{"compound": "wurtzite AlN", "space_group": "P63mc", "system": "C on N's site next to Ti on Al's site, charge +1, spin 1/2, about C3v symmetry, nucleus: Al with 4 N at 1.89 to 1.90 Å, 4.32 Å from the atom with the most spin, mean of 6 alike", "method": "PBEsol on HSE06 geometries", "remark": "the sign means little, as η is near 1", "aluminum-27 nuclear quadrupole coupling eQV_zz/h [MHz]": 1.28}